| compound | space group | system | theory | result | measured |
|---|---|---|---|---|---|
| V4GaGeC2 | P-6m2 | - | HSE12 | electronic DOS in a window of about ±0.2 eV centered on the Fermi energy 0.269 states/eV per atom; arithmetic mean of the Voigt and Reuss shear moduli 125.5 GPa; E_VRH 313.8 GPa; c11 331.6 GPa; c12 105.0 GPa; c13 170.6 GPa | - |
| wurtzite CdO | P63mc | started as wurtzite | WC | ΔH_f -1.00 eV/atom | CdO (cubic, Fm-3m): formation enthalpy -1.319 eV/atom (293 K) |